First-principles data

At the HSE06 on r2SCAN geometries level, substitutionally Al-doped w-CdSe (P6₃mc), Al_Cd at 2.78% site fraction of the Cd sublattice, 4.9×10²⁰ cm⁻³ (periodically arranged neutral impurities, cell dimensions from r2SCAN+rVV10 for the undoped crystal, no spin-orbit interaction) (remark: this method missed its lab check) shows a Fermi level position above the VBM of 2.599 eV, a shift of the absorption edge to higher energy of 1.199 eV, an electron effective mass from the plasma frequency of 0.314 mₑ and a plasma energy Ep without background dielectric screening of 1.47 eV.
According to r²SCAN, crystalline InGaZnO4 (R3m) containing 4.9×10²⁰ cm⁻³ of substitutional Sn on 4% of the Zn positions (Ga and Zn ordered into separate layers, periodic impurities in the neutral charge state, lattice vectors from r2SCAN before doping, SOC off) (remark: the same calculation in HSE06 missed its lab check) has a Fermi level position above the VBM of 2.742 eV and a shift of the absorption edge to higher energy of 0.999 eV.
At the r²SCAN level, MgZnO2 (Pmc21) with H on 3.12% of the O sites (1.3×10²¹ cm⁻³) (ordered alloy, periodic array of neutral dopants, site beside 2 Mg and 2 Zn, at the undoped r2SCAN lattice, site symmetry m, no spin-orbit coupling) (remark: the same calculation in HSE06 missed its lab check; another form is close in energy, and other methods may prefer it; the Fermi level is uncertain) shows a Fermi level position above the VBM of 3.664 eV and a shift of the absorption edge to higher energy of 1.019 eV.
At the r²SCAN level, GaAlAs2 in the P-4m2 structure with 3.12% substitution of Ga by Si (3.4×10²⁰ cm⁻³) (long-range-ordered alloy, regularly spaced neutral dopants, constrained to the pristine r2SCAN cell, no SO coupling) (remark: the same calculation in HSE06 missed its lab check; the sampled k-points may miss some valleys) shows a Fermi level position above the VBM of 1.746 eV, a shift of the absorption edge to higher energy of 0.253 eV, an electron effective mass from the plasma frequency of 0.288 mₑ and a plasma energy Ep without background dielectric screening of 1.28 eV.
At the LAK on r2SCAN geometries level, zirconium-doped In2O3 (Ia-3) containing 4.8×10²⁰ cm⁻³ of substitutional Zr_In (1.56% of that sublattice) (ordered array of neutral impurities, 6 nearest-neighbor O, pure host's r2SCAN lattice, local symmetry 2, spin-orbit coupling neglected) (remark: the same calculation in HSE06 missed its lab check; another form is close in energy, and other methods may prefer it) shows a Fermi level position above the VBM of 2.761 eV, a shift of the absorption edge to higher energy of 0.852 eV, an electron effective mass from the plasma frequency of 0.340 mₑ and a plasma energy Ep without background dielectric screening of 1.39 eV.
According to HSE06 on r2SCAN geometries, GaSb:Se (F-43m, [Se] = 1.1×10²¹ cm⁻³, 6.25% of the Sb sublattice) (periodically arranged neutral impurities, cell dimensions from r2SCAN+rVV10 for the undoped crystal, no spin-orbit interaction) (remark: this method missed its lab check; the Fermi level is uncertain; the sampled k-points may miss some valleys) has a Fermi level position above the VBM of 1.359 eV and a shift of the absorption edge to higher energy of 0.570 eV.
At the r²SCAN level, Zn2SnO4 (P4122) doped to 1.5×10²¹ cm⁻³ with Zr on the Zn sublattice (6.25% of sites) (ordered array of neutral impurities, 6 nearest-neighbor O, pure host's r2SCAN lattice, local symmetry 2, spin-orbit coupling neglected) (remark: the same calculation in HSE06 missed its lab check; another form is close in energy, and other methods may prefer it) shows a Fermi level position above the VBM of 3.842 eV, a shift of the absorption edge to higher energy of 1.836 eV, an electron effective mass from the plasma frequency of 0.658 mₑ and a plasma energy Ep without background dielectric screening of 2.54 eV.
According to r²SCAN, BP (F-43m) with Si on 6.25% of the B sites (2.7×10²¹ cm⁻³) (periodic array of neutral dopants, at the undoped r2SCAN lattice, no spin-orbit coupling) (remark: the same calculation in HSE06 missed its lab check; the Fermi level is uncertain) has a Fermi level position above the VBM of 1.764 eV.
At the HSE06 on r2SCAN geometries level, BP:Ge (F-43m, [Ge] = 2.7×10²¹ cm⁻³, 6.25% of the B sublattice) (neutral dopants arranged periodically, fixed undoped r2SCAN cell, without spin-orbit interaction) (remark: this method missed its lab check; the Fermi level is uncertain) shows a Fermi level position above the VBM of 2.214 eV.
At the r²SCAN level, MgZnO2 (Pmc21) with Si on 3.12% of the Zn sites (6.6×10²⁰ cm⁻³) (ordered alloy, periodic array of neutral dopants, at the undoped r2SCAN lattice, no spin-orbit coupling) (remark: the same calculation in HSE06 missed its lab check) shows a Fermi level position above the VBM of 3.657 eV, a shift of the absorption edge to higher energy of 1.012 eV, an electron effective mass from the plasma frequency of 0.508 mₑ and a plasma energy Ep without background dielectric screening of 1.90 eV.
According to r²SCAN, Zn2SnO4 (P4122) doped to 1.5×10²¹ cm⁻³ with Mo on the Zn sublattice (6.25% of sites) (uncharged dopants in a regular array, each next to 6 oxygen atoms, r2SCAN lattice as before doping, SOC ignored) (remark: the same calculation in HSE06 missed its lab check) has a Fermi level position above the VBM of 3.426 eV, a shift of the absorption edge to higher energy of 1.404 eV, an electron effective mass from the plasma frequency of 0.491 mₑ and a plasma energy Ep without background dielectric screening of 2.08 eV.
According to TASK on r2SCAN geometries, β-Ga2O3 (C2/m) with P on 1.67% of the Ga sites (6.3×10²⁰ cm⁻³) (periodic array of neutral dopants, site beside 4 O, at the undoped r2SCAN lattice, site symmetry m, no spin-orbit coupling) (remark: the same calculation in HSE06 missed its lab check) has a Fermi level position above the VBM of 5.114 eV, a shift of the absorption edge to higher energy of 1.066 eV, an electron effective mass from the plasma frequency of 0.469 mₑ and a plasma energy Ep without background dielectric screening of 1.93 eV.
According to r²SCAN, La-substituted cubic SrTiO3 (Pm-3m) ([La] = 1.0×10²¹ cm⁻³, 6.25% of Sr sites) (neutral dopants arranged periodically, fixed undoped r2SCAN cell, without spin-orbit interaction) (remark: the same calculation in HSE06 missed its lab check; forms that distort the whole host were lower) has a Fermi level position above the VBM of 2.546 eV, an electron effective mass from the plasma frequency of 0.750 mₑ and a plasma energy Ep without background dielectric screening of 1.39 eV.
According to TASK on r2SCAN geometries, hexagonal ZnO (P63mc) in which V substitutes for 1.39% of the Zn (dopant concentration 5.9×10²⁰ cm⁻³) (neutral dopants arranged periodically, fixed undoped r2SCAN cell, without spin-orbit interaction) (remark: the same calculation in HSE06 missed its lab check) has a Fermi level position above the VBM of 2.846 eV, a shift of the absorption edge to higher energy of 0.870 eV, an electron effective mass from the plasma frequency of 0.409 mₑ and a plasma energy Ep without background dielectric screening of 1.41 eV.
At the TASK on r2SCAN geometries level, CdTe (F-43m) at a substitutional Al doping level of 4.5×10²⁰ cm⁻³ (Cd-site dopant fraction x = 3.12%) (periodically arranged neutral impurities, cell dimensions from r2SCAN+rVV10 for the undoped crystal, no spin-orbit interaction) (remark: the same calculation in HSE06 missed its lab check; the sampled k-points may miss some valleys) shows a Fermi level position above the VBM of 2.825 eV, a shift of the absorption edge to higher energy of 0.952 eV, an electron effective mass from the plasma frequency of 0.403 mₑ and a plasma energy Ep without background dielectric screening of 1.24 eV.
At the LAK on r2SCAN geometries level, crystalline InGaZnO4 (R3m) containing 4.9×10²⁰ cm⁻³ of substitutional Ge on 4% of the In positions (Ga and Zn ordered into separate layers, periodic impurities in the neutral charge state, lattice vectors from r2SCAN before doping, SOC off) (remark: the same calculation in HSE06 missed its lab check) shows a Fermi level position above the VBM of 2.674 eV, a shift of the absorption edge to higher energy of 0.698 eV, an electron effective mass from the plasma frequency of 0.362 mₑ and a plasma energy Ep without background dielectric screening of 1.37 eV.